Calculated properties

r2SCAN+rVV10 gives orthorhombic Ag<sub>2</sub>PdS<sub>2</sub> [Cmc2<sub>1</sub>] an electron band mass of 0.21 m_0.

HSE gives In4BAsP2Sb2 [Cm] (remark: doubtful) an electron band mass of 0.06 m_0.